Calculated properties

Task: estimate the TASK on r2SCAN geometries result for InAlP<sub>2</sub> (P-4m2) doped with magnesium to 6.8×10²⁰ cm⁻³ (6.25% of the aluminum sites) (ordered alloy, periodic array of neutral dopants, at the undoped r2SCAN lattice, no spin-orbit coupling) (remark: the same calculation in HSE06 missed its lab check; the band edge that is followed isn't the host's outermost in this method).
Answer: calculated shift in bandgap energy from the undoped to the doped crystal (host-like band edges) 0.004 eV